First-principles data

According to r2SCAN, HoBe13 [Fm-3c] has an intraband plasma frequency of 4.24 eV, a root mean square (RMS) electron velocity on the Fermi surface of 6.08 ×10⁵ m/s and a ρ_0λ product of 17.7 ×10⁻¹⁶ Ω m².

At the r2SCAN level, tetragonal Fe4Si [I4/m, tetragonal] shows a relative change in magnetic moment per unit volumetric strain, (dM/M)/(dV/V) of 0.68 and a B of 177 GPa.

According to r2SCAN+rVV10, orthorhombic Ba2GaS5Ti [Cmc2_1, orthorhombic] has a V/N of 24.2 Å^3/atom.

According to r2SCAN+rVV10, tetragonal Ca8Sb5Te [I-4, tetragonal] has an electronic density of states at the Fermi level N(E_F) of 0.45 per eV per atom.

According to r2SCAN, Fe5Al4 [I4/mmm] has a ρλ figure of merit along the worst transport axis of 13.8 ×10⁻¹⁶ Ω m² and a transport spin polarisation of 69 %.

According to r2SCAN+U, Fe3(P2O7)2 [P21/c] has an average Fe Bader charge of 1.88 e, an average P Bader charge of 3.89 e and an average O Bader charge of -1.51 e.

According to r2SCAN+U, monoclinic NbO4Ti [P2_1/c, monoclinic] has an absolute value of eQV_zz/h at the niobium nucleus of 45.7 MHz and a highest Nb NQR frequency of 7.45 MHz.

At the r2SCAN level, CaScMgIn [F-43m] shows an absorptive part of the interband relative permittivity at 0.5 eV of 67, an absorptive part of the interband relative permittivity at 0.75 eV of 50, an absorptive part of the interband relative permittivity at 1 eV of 19, an absorptive part of the interband relative permittivity at 1.25 eV of 20, an absorptive part of the interband relative permittivity at 1.5 eV of 27 and an absorptive part of the interband relative permittivity at 2 eV of 13.